β-N₄Si₃, Ge–C defect pair (Ge(Si)–C(Si)), charge 0, Cs symmetry, local vibrational mode: the 2nd highest of 4, in a phonon gap
functional: r2SCAN
mode kinetic energy fraction on the defect C: 0.30
fraction of the mode's kinetic energy on one N atom 1.56 Å from the defect C atom: 0.18
fraction of the mode's kinetic energy on one N atom 1.50 Å from the defect C atom: 0.15
fractional contribution to the mode's kinetic energy from the larger contributor of 2 nitrogen atoms 1.54 Å from the defect's carbon: 0.05
fraction of the mode's kinetic energy on an N atom 1.54 Å from the defect's C (smaller fraction of 2 such atoms): 0.04
angle of the mode eigenvector to the crystallographic c axis at the defect's carbon atom: 90 °

quartz (O₂Si) (P3₂21), C at the Si position, charge 0, C2 symmetry, local vibrational mode: the 3rd highest of 6, in a phonon gap
functional: r2SCAN
mode kinetic energy fraction on the defect C: 0.51
fractional contribution to the mode's kinetic energy from the larger contributor of 2 oxygen atoms 1.40 Å from the defect's carbon: 0.11
fraction of the mode's kinetic energy on an O atom 1.40 Å from the defect's C (smaller fraction of 2 such atoms): 0.10
angle of the mode eigenvector to the crystallographic c axis at the defect's carbon atom: 30 °

diamond cubic Si (Fd-3m), B on Si's site next to Pt on Si's site, charge 0, Cs but nearly C3v symmetry, local vibrational mode: the highest of 2, mainly a stretch of Si-B
functional: r2SCAN
mode kinetic energy fraction on the defect B: 0.77
fraction of the mode's kinetic energy on a Si atom 2.05 Å from the defect's B atom: 0.17
fraction of the mode's kinetic energy on a Si atom 2.08 Å from the defect's B atom: 0.02
fraction of the mode's kinetic energy on a Si atom 2.09 Å from the defect's B atom: 0.02
tilt of the defect B atom's oscillation direction away from ⟨111⟩: 5 °

monoclinic HfO2 (P21/c), C on O's site next to Ti on Hf's site, charge +2, at a 3-fold site of O, C1 symmetry, local vibrational mode: the only one
functional: r2SCAN
mode kinetic energy fraction on the defect C: 0.70
fraction of the mode's kinetic energy on one O atom 1.47 Å from the defect C atom: 0.14
fraction of the mode's kinetic energy on one O atom 1.49 Å from the defect C atom: 0.08
fraction of the mode's kinetic energy on a Ti atom 1.97 Å from the defect's C atom: 0.03

β-Ga₂O₃, N–C defect pair (N(O)–C(O)), charge +3, at a 3-fold site of O, C1 symmetry, local vibrational mode: the highest of 2, shared by the defect's C and N
functional: r2SCAN
remark: the structure may be metastable in r2SCAN
mode kinetic energy fraction on the defect C: 0.56
mode kinetic energy fraction on the defect N: 0.43

tungstenite (S₂W) (P6₃/mmc), H–C defect pair (Hᵢ–C(S)), 2H polytype, at the measured lattice, charge -1, C3v symmetry, local vibrational mode: the 3rd highest of 4
functional: r2SCAN
mode kinetic energy fraction on the defect C: 0.87
mode kinetic energy fraction on the defect H: 0.08
angle of the mode eigenvector to the crystallographic c axis at the defect's carbon atom: 0 °

aluminum nitride AlN, H–O defect pair (Hᵢ–O(N)), charge 0, Cs symmetry, local vibrational mode: the 3rd highest of 3
functional: r2SCAN
mode kinetic energy fraction on the defect H: 0.94
angle of the mode eigenvector to the crystallographic c axis at the defect's hydrogen atom: 12 °

bixbyite In2O3 (Ia-3), N on O's site next to Si on In's site, charge 0, C1 symmetry, local vibrational mode: the 6th highest of 7 found about its light atoms, in a phonon gap
functional: r2SCAN
remark: the structure may be metastable in r2SCAN
fractional contribution to the mode's kinetic energy from the larger contributor of 2 oxygen atoms 1.72 Å from the defect's silicon: 0.22
mode kinetic energy fraction on the defect Si: 0.12
fraction of the mode's kinetic energy on an O atom 1.72 Å from the defect's Si (smaller fraction of 2 such atoms): 0.11
fraction of the mode's kinetic energy on one O atom 1.71 Å from the defect Si atom: 0.09
fraction of the mode's kinetic energy on one In atom 2.23 Å from the defect N atom: 0.04
mode kinetic energy fraction on the defect N: 0.04

wurtzite GaN (P63mc), P on N's site next to interstitial H, charge -1, Cs symmetry, local vibrational mode: the 2nd highest of 3
functional: r2SCAN
mode kinetic energy fraction on the defect H: 0.95
angle of the mode eigenvector to the crystallographic c axis at the defect's hydrogen atom: 89 °

indium gallium zinc oxide InGaZnO₄ (P2/m), vacancy–Si defect pair (V(In)–Si(Ga)), Ga and Zn ordered in rows, charge -2, C1 symmetry, local vibrational mode: the 3rd highest of 4
functional: r2SCAN
fraction of the mode's kinetic energy on one O atom 1.66 Å from the defect Si atom: 0.43
mode kinetic energy fraction on the defect Si: 0.37
fraction of the mode's kinetic energy on one O atom 1.68 Å from the defect Si atom: 0.08
fraction of the mode's kinetic energy on one O atom 1.63 Å from the defect Si atom: 0.03

HfZrO4 (Pc), interstitial H, polar orthorhombic phase, Hf and Zr in alternate (001) planes, charge -1, C1 symmetry, local vibrational mode: the highest of 3
functional: r2SCAN
mode kinetic energy fraction on the defect H: 0.98

4H-CSi, N–P defect pair (Nᵢ–P(Si)), 4H polytype, charge 0, Cs symmetry, local vibrational mode: the 2nd highest of 3
functional: r2SCAN
remark: may lie within the host's longitudinal optical band
fraction of the mode's kinetic energy on a C atom 1.42 Å from the defect's N atom: 0.42
mode kinetic energy fraction on the defect N: 0.28
mode kinetic energy fraction on the defect P: 0.13
angle of the mode eigenvector to the crystallographic c axis at the defect's nitrogen atom: 45 °

α-Al₂O₃, H–Zn defect pair (Hᵢ–Zn(Al)), charge 0, C1 symmetry, local vibrational mode: the 3rd highest of 3, a bend or wag of H across its bond to O
functional: r2SCAN
mode kinetic energy fraction on the defect H: 0.84
fraction of the mode's kinetic energy on one O atom 0.99 Å from the defect H atom: 0.07
angle of the mode eigenvector to the crystallographic c axis at the defect's hydrogen atom: 69 °

m-O₂Zr, Si–N defect pair (Si(Zr)–N(O)), charge +3, at a 3-fold site of O, C1 symmetry, local vibrational mode: the only one
functional: r2SCAN
mode kinetic energy fraction on the defect N: 0.58
fraction of the mode's kinetic energy on one O atom 1.41 Å from the defect N atom: 0.26
fraction of the mode's kinetic energy on one O atom 1.45 Å from the defect N atom: 0.11
mode kinetic energy fraction on the defect Si: 0.03

zircon-type HfO₄Si, H–Ti defect pair (Hᵢ–Ti(Hf)), charge +1, C1 symmetry, local vibrational mode: the highest of 4, mainly a stretch of O-H
functional: r2SCAN
mode kinetic energy fraction on the defect H: 0.94
fraction of the mode's kinetic energy on one O atom 0.99 Å from the defect H atom: 0.06
angle of the mode eigenvector to the crystallographic c axis at the defect's hydrogen atom: 89 °